First-principles data

compound; system; theory; bond-breaking Mo···Br distance [Å]; Mayer bond order of the breaking Mo–Br bond; bond-breaking Ge···H distance [Å]; Mayer bond order of the breaking Ge–H bond; length of the forming Mo–H bond [Å]; Mo–H Mayer bond order (forming bond)
transition structure for formation of MoH(O)2Br and GeH3Br via gas-phase ligand exchange of MoO2Br2 with GeH4; singlet PES; ωB97X-D3(BJ); 2.62; 0.67; 1.80; 0.36; 1.78; 0.53